Calculated properties

amorphous Ga-Zn oxide (Ga:Zn = 1:2), O atom (neighbours Ga at 1.84 Å (which has 4 O), Zn at 1.89 Å (4 O), Ga at 1.90 Å (4 O); 2.04 Å from the defect) at an O vacancy (charge +2; the missing O was bonded to 1 Ga and 2 Zn; nearest metals Zn at 1.9 Å, Ga at 2.2 Å, Zn at 2.6 Å, Ga at 3.2 Å and Ga at 3.9 Å), 1 eV broadening, energy scale calibrated to ZnO's measured peak by r2SCAN with half a core hole (remark: such values missed their lab check; a learned potential made the glass; includes a lasting rearrangement of the glass) -> O K-edge absorption onset at a cross section of 0.25 Mb 532.60 eV, centroid energy of the O K-edge absorption spectrum between 528 and 548 eV 539.02 eV, O K-edge XAS peak position (1st of 3 peaks) 535.5 eV, position of the 2nd of 3 oxygen K-edge absorption peaks 537.6 eV, O K-edge photoabsorption peak location (no. 3 of 3) 546.7 eV
a-Ga-Zn-O (cation ratio Ga:Zn = 1:5), Ga atom (with a share of the trapped electrons; neighbours O at 1.83, 1.94 and 1.94 Å; nearest metal Ga at 2.41 Å; 3.44 Å from the defect) at interstitial H (charge -1; as a hydroxyl; nearest metals Ga at 2.3 Å, Zn at 2.6 Å, Zn at 2.7 Å, Ga at 2.7 Å and Ga at 3.4 Å) by LAK ΔSCF on r2SCAN geometries (remark: not checked against measurements; a learned potential made the glass; metals trap two of the electrons, and in HSE06 such forms are almost never as stable as charge +1; without the cell's charged background, about 0.2 eV higher per unit of positive charge) -> Ga 2p XPS binding energy shift vs. the mean over Ga atoms in the defect-free film -0.51 eV
amorphous HfO2 with 6.7 OH groups/nm², surface O atom (bonded to 3 Hf; 3.9 Å below the adsorbate-free surface's top heavy atom) beside intact adsorbed Ta(NMe2)5, surface coverage 0.84 nm⁻² by r2SCAN ΔSCF on r2SCAN+rVV10 geometries (remark: its lab check passed, but had no case like this; one small patch, and a learned potential made the glass; a bond of the surface opens) -> binding energy Eb of the oxygen 1s level with respect to the vacuum level of the surface without adsorbates (calibrated to one measured line) 534.25 eV, O 1s chemical shift referenced to the substrate's own O 1s line -0.10 eV, initial-state contribution to the O 1s core-level shift relative to the substrate peak -0.15 eV, relaxation contribution to the O 1s chemical shift with respect to the substrate peak 0.05 eV
HfZrO4 [Pc], Al on Zr's site next to Ta on Hf's site, an ordered alloy, in its lowest form at each charge by DD-r2SCAN (remark: the supercell may bias an open shell's anisotropy; not checked against measurements) -> ∂E^f/∂ε_biax, (001) plane, tensile ε > 0, q = -1, EF = VBM 134 meV/%, ∂E_form/∂ε for [100] uniaxial loading with free lateral relaxation, tensile strain positive, charge -1, Fermi energy at the VBM 46 meV/%
bixbyite In2O3 [Ia-3], Mg on In's site next to Mo on In's site, in its lowest form at each charge by r²SCAN (remark: not checked against measurements) -> defect relaxation volume in charge state +2 at EF = E_VBM -6.0 Å^3, relaxation volume for q = +2, EF at the CBM 4.8 Å^3, lowest (most negative or least positive) strain derivative of the formation energy among defect orientations, (001) biaxial tension, charge state +2, Fermi level at the valence band maximum 53 meV/%, maximum dE_f/dε over defect orientations for biaxial tensile strain in the (001) plane, q = +2, EF at the VBM 76 meV/%, lowest slope of formation energy vs. tensile strain among defect orientations, uniaxial stress along [110], charge +2, Fermi level at the valence band maximum 17 meV/%, max. dE_f/dε over orientations (uniaxial stress ∥ [110], tensile ε > 0, q = +2, EF = E_VBM) 28 meV/%
cubic Rh [Fm-3m, no. 225], interstitial helium atom at the 1/2⟨110⟩ edge dislocation, b = 1/2⟨110⟩, line direction ⟨112⟩, slip plane (111), defect spacing of 9.3 Å along the line by r2SCAN on PBEsol geometries (remark: this method missed its lab check in other metals) -> Eb to the dislocation, positive if attractive 1.83 eV
clean Co(0001) slab, etch step SF6(g) → F (on 3 Co) + SF5 (on 2 Co), where the SF5 is held only through its F, with no bond from its S to the surface (SF6 breaking its S-F bond), surface unit cell of 0.84 nm² by r2SCAN+rVV10 -> r(F-S) at the TS, bond broken 1.72 Å, lower bound on the imaginary frequency of the transition state 402 cm-1
diffusion of the pair of substitutional Mg and a vacancy on Ni sites along the Σ5 (310)[001] symmetric tilt grain boundary in CsCl-type NiAl by RPBE (remark: not checked against measurements; a path might leave an antisite behind; a lower path may exist) -> migration energy along [1-30] 3.92 eV, migration barrier along the easiest direction, referenced to bulk -0.48 eV, migration barrier in the easiest direction minus the bulk's, plus the segregation energy -2.43 eV